Computed values

Formula  Space group  System  Functional  Result
elpasolite Cs2LiLuCl6  -  -  DFT-HSE06  computed direct gap Eg^dir 6.72 eV
ordered LiBa0.5Sr0.5Sb  P63/mmc  -  DD-r²SCANH with spin-orbit coupling  DD-r2SCANH minimum direct gap minus fundamental gap 0.22 eV
CuZn2GaS4  I-4  temperature: 300, bands: hse06, carriers: holes, doping: 19  strained cells' levels (r²SCAN, without spin-orbit coupling)  DP constant for holes 0.9 eV
HfTa3C4  R-3m  -  DFT-r2SCAN  density ρ 14.00 g cm⁻³; signed distance to the hull of all other phases (positive above) 1 meV/atom; atomization energy per atom 8.39 eV/atom; density of states at the Fermi energy 0.27 per eV per atom